First-principles data

crystal & space group & case & method & remark & energy of formation [eV] \\
\hline
cubic TlNaRb$_{2}$F$_{6}$ & Fm$\bar{3}$m & neutral thallium-on-rubidium antisite defect, 40-atom cell, from the pure elements & r2SCAN+D3(BJ) & - & 2.43 \\
rhombohedral Sn$_{2}$Co$_{2}$CuAg$_{3}$ & R$\bar{3}$m & neutral copper-on-cobalt antisite defect, 32-atom cell, from the pure elements & HSE06 & doubtful: it includes the strain energy of another functional's geometry & 0.19 \\
orthorhombic Al$_{2}$CuAg$_{2}$ & Imm2 & neutral aluminum-on-copper antisite defect, 35-atom cell, from the pure elements & BEEF-vdW & doubtful: it includes the strain energy of another functional's geometry & 0.19 \\
monoclinic Zn$_{5}$MgS$_{3}$Se$_{3}$ & Cm & neutral sulfur vacancy (next to 4 Zn), 36-atom cell, from the pure elements & LDA & doubtful: it includes the strain energy of another functional's geometry & 4.31 \\
triclinic ZnCd$_{3}$S$_{3}$Te & P1 & neutral zinc vacancy (next to 4 S), 32-atom cell, from the pure elements & PBEsol & - & 3.38 \\
Pd6AgBi & P4/mmm & neutral Bi vacancy, 32-atom cell, from the pure elements & rev-vdW-DF2 & doubtful: it includes the strain energy of another functional's geometry & 2.16 \\
Nb$_{2}$FeS$_{6}$ & - & neutral iron-on-niobium antisite defect in a sheet, 27-atom cell, from the pure elements & PBEsol & - & 3.20 \\
BaPdSnSi2 & I4mm & neutral Pd-on-Si antisite, 25-atom cell, from the pure elements & TM & doubtful: it includes the strain energy of another functional's geometry & 0.22 \\